At the r2SCAN meta-GGA level, Ba₈Sr₈Ga₁₆O₃₉(O₂) (P1) (no spin) shows an E_form of -2.51 eV atom⁻¹.